Calculated properties

Compound; System; Method; Remark; Result
a free-standing (112) film of 16 cation layers cut from tetragonal (P42/nmc) ZrO2; indexed on a 3.6 × 3.6 × 5.2 Å cell, bare; r²SCAN+rVV10; "the same calculation in HSE06 missed its lab check; the k-mesh can miss a band edge"; ionization energy (IE) from the bulk VBM to the mean vacuum level of the two faces 7.05 eV
free-standing (101) slab of tetragonal (P42/nmc) Hf₀.₅Zr₀.₅O₂ with 5 cation layers; indexed with a = 3.6 Å, b = 3.6 Å, c = 5.2 Å, Hf and Zr on alternating planes, each surface with 1 × (2 F in place of one O) per 45 Å²; one-shot HSE06 on r²SCAN+rVV10 orbitals and geometries; "not checked against measurements; the k-mesh can miss a band edge"; "ionization energy (IE) on the side with the higher vacuum energy 8.97 eV; IP (surface with the lower vacuum level) 8.94 eV; electron affinity of the surface with the higher vacuum level 3.00 eV; E_vac − E_CBM on the side where the vacuum level is lower 2.97 eV; theoretical energy band gap (counting any surface states) 5.97 eV"
free-standing (100) slab of tetragonal (P42/nmc) HfO₂ with 8 cation layers; planes indexed using lattice constants 3.6, 3.6, 5.2 Å, after adsorption of 1 NH₃ on each face of the 37 Å² cell; one-shot HSE06 on r²SCAN+rVV10 orbitals and geometries; "not checked against measurements; it may have no barrier to the lower form; sensitive to the arrangement of H; only metastable; the k-mesh can miss a band edge"; "two-surface average ionization energy (IE) 6.41 eV; Eea averaged over the two sides 1.13 eV; theoretical energy band gap (counting any surface states) 5.28 eV"